| formula | symmetry | case | method | remark | result |
|---|---|---|---|---|---|
| supported Mn_5 cluster on bare c-TaN(100) with a distorted substrate | - | most stable configuration found, no reaction with the surface | PBEsol | the same calculation in r2SCAN+rVV10 missed its lab check; a soft, vacancy-free slab, unlike the real crystal | E$_b$/n relative to isolated gas-phase atoms (positive = bound) 3.40 eV |
| (101) surface of α-cristobalite SiO$_2$ with a single-silanol density of 4.9 nm⁻² | - | Hf atom (in C9H23HfN3; bonded to 3 N, and to 2 O of the surface) of the adsorbed product of the step O-Hf(NEtMe)3* + H → O-Hf(NEtMe)2(NMeCHMe)* + H2 (earlier: Hf(NEtMe)4 binds at O-H and loses NEtMe as HNEtMe), coverage = 0.61/nm2 | HSE06 ΔSCF on r2SCAN+rVV10 geometries | not checked against measurements; the product may have lower forms; less sure for a transition metal in a compound | shift in Hf 4f7/2 binding energy from that of Hf with 4 N nearest neighbours in Hf(NEtMe)4 vapour 0.46 eV |
| NiAs-type IrSn | - | - | r2SCAN + Boltzmann transport | this method missed its lab check | EMFP at 295 K, ∥ a (ρλ product / phonon-limited resistivity) 12.7 nm; EMFP at 295 K, ∥ c (ρλ product / phonon-limited resistivity) 8.51 nm; current-weighted electron MFP along a at 295 K 13.4 nm; c-axis electron mean free path at 295 K (current-weighted average) 10.6 nm |
| Ga$_2$O$_3$ with an amorphous structure | - | Ga atom (bonded to 5 O; 3.46 Å from the defect) at interstitial H (charge -1; as H on metal; nearest metals Ga at 1.5 Å, Ga at 1.9 Å, Ga at 2.9 Å, Ga at 3.2 Å and Ga at 3.3 Å) | r²SCAN | not checked against measurements; a learned potential made the glass; usually not the lowest form at this charge; without the cell's charged background, about 0.2 eV higher per unit of positive charge; with the core hole its sign may differ | initial-state contribution to the Ga 1s binding energy shift from the average over Ga atoms in the defect-free film -0.59 eV; change in the atom's initial-state Ga 1s binding energy on introducing the defect -0.13 eV |
| SiI$_3$CH$_2$CHCH$_2$ adsorbed at the Ni-terminated (100) face of δ-Ni$_2$Si, with axes b < a < c | - | - | rev-vdW-DF2 | some starts fell apart, so it may be short-lived | minimum adsorbate–surface C–Ni distance 2.06 angstrom; minimum adsorbate–surface I–Ni distance 2.52 angstrom; max. C-C bond length (adsorbate) 1.51 angstrom; intra-adsorbate C–Si bond length 1.89 angstrom; longest silicon-iodine bond length in the adsorbate 2.54 angstrom |
| amorphous In-Ga-Zn oxide (In:Ga:Zn = 1:1:2) | - | Zn atom (bonded to 4 O; 2.97 Å from the defect) at an O vacancy (charge 0; the missing O was bonded to 2 In and 2 Zn; nearest metals Zn at 1.7 Å, In at 1.7 Å, In at 2.3 Å, Zn at 3.0 Å and Ga at 3.5 Å) | LAK on r2SCAN geometries | such values missed their lab check; a learned potential made the glass; the structure isn't a minimum in HSE06 | ⁶⁷Zn quadrupole coupling C_Q (eQV_zz/h) 37.3 MHz |
| bare W(110) | - | reaction [C4H9N]H* + HfCp(NMe2)3 → [C4H9N]Hf(C5H5)(NMe2)2* + HNMe2 (HfCp(NMe2)3 = (cyclopentadienyl)tris(dimethylamido)hafnium) at a full inhibitor layer of butylamine (bound by BuNH2 → C4H10N* + ½ H2; 6.1 per nm²), 1.48 nm² cell, gas at 10 Pa | transition-state theory on rev-vdW-DF2//r2SCAN+rVV10 | not checked against measurements; from a constrained structure, not a true saddle; with estimated vibrations | log10 of the surface reaction rate constant relative to the adsorbed state, k in s⁻¹, T = 250 °C -113.2 |
| gas-phase reaction Hf(NMe2)3(NEt2) → HfH(NMe2)3 + EtN=CHMe | - | - | r2SCAN-D4//PBE0-D3(BJ) | not checked against measurements | ΔH_298K for the reaction 171.0 kJ mol⁻¹ |
| (10-10) surface of β-Si$_3$N$_4$ covered by 4.5 NH$_2$ and 4.5 NH per nm² | - | reaction NH2* + H2S → SH* + NH3 (surface group's replacement), A = 1.32 nm² per surface cell | rev-vdW-DF2//r2SCAN+rVV10 | not checked against measurements | pre-reaction adsorption energy, negative when bound -0.44 eV; ΔE$_{rxn}$ from the separated reactants to the separated products 0.19 eV; energy of the separated products relative to the separated reactants, at the best site found 0.06 eV; ΔE$_{rxn}$ from the separated reactants to the adsorbed products, prior to desorption -0.21 eV; desorption energy of the volatile product 0.40 eV |
| 4H-SiC | P63mc | vacancy of C next to a vacancy of C, 4H polytype, charge -1, spin 1/2, on the quasi-cubic site of C and the quasi-cubic site of C, about C1 symmetry, nucleus: C with 4 Si at 1.87 to 1.89 Å, 4.83 Å from the atom with the most spin | PBEsol on HSE06 geometries | - | A$_{iso}$(¹³C) 22.3 MHz; b(¹³C) (where A∥ = a + 2b) 3.48 MHz; net spin within the atom's Voronoi cell 0.040 electrons |
| adsorbate-free Mo (110) facet | - | C atom (in C4H4S; bonded to H and 2 C, and to Mo of the surface; C-C 1.43 Å, C-surface Mo 2.59 Å) of reacted thiophene (rearranged), coverage = 0.89/nm2 | r2SCAN+rVV10 | other products may be lower | length of the C–H bond 1.09 angstrom; height z (z = 0 at the top heavy atom of the adsorbate-free surface) 2.4 angstrom |
| hydroxylated α-Al2O3(0001), with 15.3 bridging OH per nm² | - | band of the bend of OH bonded to two Al and Hf (the lower in wavenumber of 2 such; 2 modes per cell) at the reacting site after the step O-HfCl3* + H2O → O-HfCl2(OH)* + HCl (earlier: HfCl4 binds at O-H and loses Cl as HCl), 1.4 nm² cell | PBEsol | not checked against measurements; the product may have lower forms; less sure, as it couples to atoms that were held; rough, from few k-points | infrared band strength per cell, summed over the two in-plane axes 890 km/mol |
| gaseous CF3CH=CHCF3 | - | name: (E)-1,1,1,4,4,4-hexafluoro-2-butene | binary-encounter-Bethe (BEB) theory on Hartree-Fock orbitals with an ωB97M-V threshold | not checked against measurements | total electron-impact ionization cross section at 100 eV 11.4 Å²; total electron-impact ionization cross section at 200 eV 10.6 Å²; total electron-impact ionization cross section at 500 eV 7.04 Å²; total electron-impact ionization cross section at 1000 eV 4.50 Å² |
| P42/nmc-phase ZrO$_2$ whose cation sites are 6.25% Sr and whose O sites are 3.12% vacant, the vacancies compensating the dopant | - | 0 GPa, Zr$_{30}$Sr$_2$O$_{62}$ quasirandom supercell, single configuration | r²SCAN | the same calculation in r2SCAN+rVV10 missed its lab check; functionals disagree widely | average low-frequency dielectric constant at constant strain 70.9; lowest principal clamped static permittivity ε^S 24.4; intermediate principal value of the clamped static dielectric tensor 55.3; largest eigenvalue of the static dielectric tensor at fixed strain 132.9 |
| zinc-blende Ge$_{0.5}$Si$_{0.5}$ | F-43m | $\mathrm{C_{Ge}}$ center | DD-RSH-CAM | - | stable dopant charge state q (the only one) 0.00 e |
| Ge(001)-(2×1):Cl | - | reaction H2(g) + Cl* → H* + HCl(g) (exchange with a surface group; the two bonds swap partners) at a surface Ge atom, A = 2.56 nm² per surface cell | HSE06-D3(BJ)//r2SCAN+rVV10 | not checked against measurements | pre-reaction adsorption energy, negative when bound -0.05 eV; ΔE$_{rxn}$ from the separated reactants to the separated products 0.52 eV; ΔE$_{rxn}$ from the separated reactants to the adsorbed products, prior to desorption 0.39 eV; desorption energy of the volatile product 0.13 eV |
| hexagonal Ti | P6$_3$/mmc | slip by 1/3[-12-10] on the (10-11) plane | RPBE on r2SCAN geometries | not checked against measurements | γ$_{us}$ (normal relaxation only) 772 mJ/m² |
| F-substituted H:Si(100)-(2×1) (3.4 F/nm² replacing H, originally one H per dimer atom) | - | recoil ejection of SiF from the surface, entire SiF fragment knocked perpendicularly away from the surface, initially held by 3 Si–Si bonds with its Si atom 1.51 Å lower than the highest atom, lateral cell area 1.18 nm², 0 K | r²SCAN | - | mean length of its Si-Si bonds to the surface (before the kick) 2.37 Å; Si-F bond length within the group (before the kick) 1.62 Å; Σq_Bader of the group before the kick -0.08 e |
| gas-phase reaction MoO2 → MoO + O | - | - | PBE0-D3(BJ) | not checked against measurements | ΔH_298K of reaction 604.7 kJ mol⁻¹; entropy of reaction at 298 K and 1 bar 127 J/(mol K) |
| gas-phase dissociative electron attachment e⁻ + CH2(SiMe3)2 → (CH3)3SiCH2Si(CH2)(CH3)2⁻ + H | - | parent molecule: bis(trimethylsilyl)methane | B2GP-PLYP-D3(BJ)//ωB97X-D3(BJ) | not checked against measurements | E$_{th}$ (thermochemical, 0 K) 3.23 eV |
| cubic CoSi$_2$ | Fm-3m | cubic fluorite, compressed along [110] with the remaining strain components free to relax | r²SCAN | past the first instability in r2SCAN | true compressive stress at 14% compression 14.8 GPa; true compressive stress at 16% compression 18.3 GPa; true compressive stress at 18% compression 20.9 GPa; true compressive stress at 20% compression 24.2 GPa; true compressive stress at 21% compression 24.0 GPa; true compressive stress at 22% compression 22.3 GPa |
| underdense amorphous InGaZnO$_4$ of density 5.24 g/cm³ | - | Zn atom (neighbours O at 1.94, 2.05 and 2.09 Å; H at 1.54 Å; nearest metal Ga at 2.70 Å; 1.54 Å from the defect) at an O vacancy holding one H (charge -1; as H on metal; the missing O was bonded to 2 In and 2 Zn; nearest metals In at 1.7 Å, Zn at 1.8 Å, In at 2.1 Å, Zn at 2.3 Å and Ga at 3.4 Å) | r²SCAN | not checked against measurements; a learned potential made the glass; it may ionize in a larger cell; metals trap two of the electrons, and in HSE06 such forms are almost never as stable as charge +1; without the cell's charged background, about 0.2 eV higher per unit of positive charge; with the core hole its sign may differ | initial-state contribution to the Zn 1s binding energy shift from the average over Zn atoms in the defect-free film -0.10 eV; change in the atom's initial-state Zn 1s binding energy on introducing the defect -0.04 eV |
| O substituting for Se in free-standing monolayer 2H-WSe$_2$ | - | - | r2SCAN+rVV10 | - | lowest-energy charge state for a mid-gap Fermi level 0.00 e |
| hexagonal La$_2$RhSi$_3$ | P6/mmm | crystal structure from r2SCAN | LAK + Boltzmann transport with a constant mean free path | the same calculation in r2SCAN missed its lab check | weak-field ordinary Hall coefficient at 295 K with the magnetic field along the a axis -3.21 ×10⁻¹⁰ m³/C; ordinary Hall coefficient R$_0$ in the low-field limit (T = 295 K, H ∥ c, negative for electrons) 21.3 ×10⁻¹⁰ m³/C; ordinary R$_H$ at 295 K (low-field limit, directional average, negative if electron-like) 4.95 ×10⁻¹⁰ m³/C |